compound  symmetry  case  method  a-axis length [Å]  b [Å]  length of lattice vector c [Å]  D_calc [g/cm^3]  ⟨dNN⟩ [Å]  minimum first-shell coordination distance d_min of Te [Å]
PbMg2SeTe2  Imm2, #44  +2% uniaxial deformation along [010]  DFT (r2SCAN)  4.498  4.810  19.67  4.603  2.762  2.777